Computed values

According to DFT-r2SCAN, ScZn2In (P4/mmm) has an E_form of -0.33 eV/atom.
At the DFT-r2SCAN level, KSrF3 (Pnma) shows an E_form of -3.65 eV/atom.